{"formula": "CdPt2Zn", "sg": "#123", "case": "r2SCAN structure", "xc": "r2SCAN meta-GGA", "ρ₀λ product along a (constant mean free path approximation) [×10⁻¹⁶ Ω m²]": 12.9, "ρλ along the c axis at constant λ [×10⁻¹⁶ Ω m²]": 9.69, "ρλ (constant λ, from direction-averaged σ) [×10⁻¹⁶ Ω m²]": 11.6}
{"formula": "P2Ru2Y", "sg": "#139", "case": "r2SCAN structure", "xc": "r2SCAN meta-GGA", "ρ₀λ product along a (constant mean free path approximation) [×10⁻¹⁶ Ω m²]": 20.0, "ρλ along the c axis at constant λ [×10⁻¹⁶ Ω m²]": 11.4, "ρλ (constant λ, from direction-averaged σ) [×10⁻¹⁶ Ω m²]": 16.0}
{"formula": "B2 LuMg", "case": "r2SCAN structure", "xc": "r2SCAN + spin-orbit coupling", "product of bulk resistivity and electron mean free path, ρ₀λ, for constant mean free path [×10⁻¹⁶ Ω m²]": 11.3}
{"formula": "AlYZn", "sg": "#194", "case": "r2SCAN structure", "xc": "r2SCAN + spin-orbit coupling", "ρ₀λ product along a (constant mean free path approximation) [×10⁻¹⁶ Ω m²]": 14.4, "ρλ along the c axis at constant λ [×10⁻¹⁶ Ω m²]": 18.4, "ρλ (constant λ, from direction-averaged σ) [×10⁻¹⁶ Ω m²]": 15.5}
{"formula": "B2NiTa", "sg": "#62", "case": "r2SCAN structure, axes b < a < c", "xc": "LAK", "ρ₀λ product along a (constant mean free path approximation) [×10⁻¹⁶ Ω m²]": 14.6, "resistivity–mean free path product for transport along b, constant-λ approximation [×10⁻¹⁶ Ω m²]": 20.9, "ρλ along the c axis at constant λ [×10⁻¹⁶ Ω m²]": 51.4, "ρλ (constant λ, from direction-averaged σ) [×10⁻¹⁶ Ω m²]": 22.1}
{"formula": "Cu2P2Zr", "sg": "#164", "case": "r2SCAN structure", "xc": "r2SCAN + spin-orbit coupling", "ρ₀λ product along a (constant mean free path approximation) [×10⁻¹⁶ Ω m²]": 51.6, "ρλ along the c axis at constant λ [×10⁻¹⁶ Ω m²]": 31.5, "ρλ (constant λ, from direction-averaged σ) [×10⁻¹⁶ Ω m²]": 42.6}
{"formula": "Sn2YZn", "sg": "#129", "case": "r2SCAN structure", "xc": "GGA-PBEsol", "ρ₀λ product along a (constant mean free path approximation) [×10⁻¹⁶ Ω m²]": 12.9, "ρλ along the c axis at constant λ [×10⁻¹⁶ Ω m²]": 22.8, "ρλ (constant λ, from direction-averaged σ) [×10⁻¹⁶ Ω m²]": 15.1}
{"formula": "ScCu4Sn", "sg": "F-43m", "case": "r2SCAN structure", "xc": "HSE06 hybrid DFT", "remark": "the lattice has imaginary phonons at 295 K in one or more functionals", "product of bulk resistivity and electron mean free path, ρ₀λ, for constant mean free path [×10⁻¹⁶ Ω m²]": 12.4}
{"formula": "RuB2-type B2Os", "case": "r2SCAN structure, axes a < c < b", "xc": "r2SCAN meta-GGA", "ρ₀λ product along a (constant mean free path approximation) [×10⁻¹⁶ Ω m²]": 18.4, "resistivity–mean free path product for transport along b, constant-λ approximation [×10⁻¹⁶ Ω m²]": 12.5, "ρλ along the c axis at constant λ [×10⁻¹⁶ Ω m²]": 16.7, "ρλ (constant λ, from direction-averaged σ) [×10⁻¹⁶ Ω m²]": 15.4}
{"formula": "AlB2-type Si2Y", "case": "r2SCAN structure", "xc": "HSE06 hybrid DFT", "remark": "the lattice has imaginary phonons at 295 K in one or more functionals", "ρ₀λ product along a (constant mean free path approximation) [×10⁻¹⁶ Ω m²]": 6.71, "ρλ along the c axis at constant λ [×10⁻¹⁶ Ω m²]": 12.9, "ρλ (constant λ, from direction-averaged σ) [×10⁻¹⁶ Ω m²]": 7.99}
{"formula": "Ba5Sn3", "sg": "#140", "case": "r2SCAN structure", "xc": "r2SCAN + spin-orbit coupling", "remark": "its Fermi surface is small, so slight doping could change this greatly", "ρ₀λ product along a (constant mean free path approximation) [×10⁻¹⁶ Ω m²]": 144, "ρλ along the c axis at constant λ [×10⁻¹⁶ Ω m²]": 390, "ρλ (constant λ, from direction-averaged σ) [×10⁻¹⁶ Ω m²]": 183}
{"formula": "HfSb2", "sg": "#58", "case": "r2SCAN structure, axes c < a < b", "xc": "LAK", "ρ₀λ product along a (constant mean free path approximation) [×10⁻¹⁶ Ω m²]": 128, "resistivity–mean free path product for transport along b, constant-λ approximation [×10⁻¹⁶ Ω m²]": 61.6, "ρλ along the c axis at constant λ [×10⁻¹⁶ Ω m²]": 77.4, "ρλ (constant λ, from direction-averaged σ) [×10⁻¹⁶ Ω m²]": 81.2}